Simulation summary

| Crystal | Symmetry | System | Theory | Result |
|---|---|---|---|---|
| spinel Cr₂MnO₄ | - | - | HSE06 | ΔH_f -2.31 eV/atom |
| Sr3PbO4 | Pm-3m | (110) surface | r²SCAN | surface energy γ 0.74 J m⁻² |
| KNa3Al4Te6 | C2/m | - | r2SCAN+rVV10 | modulus of rigidity (G) 15 GPa; E 38 GPa |
| TiRh4In3 | Im-3m | - | r²SCAN | cell volume per atom 16.0 A^3/atom |
| HgGa4P4Se | R3m | - | G0W0 with spin-orbit coupling | computed bandgap 1.65 eV |
| GaZn₂CuS₄ | I4̄2m | face: (1 1 0), atoms: as cut | a search for surface states (r2SCAN) | computed combined extension of occupied and unoccupied surface states into the gap 1.09 eV; computed extent of occupied surface states into the band gap 0.30 eV; computed extent of unoccupied surface states into the band gap 0.80 eV |
| In₂Zn₂O₅ | R3m | - | r²SCAN | ΔH_f -1.66 eV/atom |
| AuCs₃Si₄ | Pmmn | - | r²SCAN | cell volume per atom 35.5 A^3/atom |